Computed values

The reaction N-H* + HfCp(NMe2)3 → N-Hf(C5H5)(NMe2)2* + HNMe2 (HfCp(NMe2)3 = (cyclopentadienyl)tris(dimethylamido)hafnium) at a full inhibitor layer of hexafluoroacetylacetone (enol) (bound by Hhfac + NH2* → C5HO2F6* + NH3; 1.7 per nm²) on NH2/NH-terminated amorphous Si3N4 (4.3 NH2/nm², 4.3 NH/nm²) (slab cell with a surface area of 1.16 nm²) was studied in rev-vdW-DF2//r2SCAN+rVV10 (remark: not checked against measurements; a spectator ligand has slipped on or left its metal; its edge-sharing tetrahedra may be unusually reactive; one patch of a glass that a learned potential made; the slab has a lower form), where its reaction energy (from the separated reactants to the adsorbed products) equals 1.66 eV.
Within rev-vdW-DF2, the reaction Ta(N(CH3)2)* + H* → Ta* + HN(CH3)2* on Si-terminated TaSi2(10-12) (remark: the saddle is only one stage's, and another may be higher; DFT didn't follow the whole path) is found to have a Ta-C distance in the transition state (breaking bond) of 4.26 Å, a N-H distance in the transition state (forming bond) of 1.02 Å, a magnitude of the transition state's imaginary frequency (rigid slab) of 69 cm-1, a net Bader charge on the adsorbate in the transition state of 0.60 e and a zero-point correction to the forward barrier of 0.12 eV.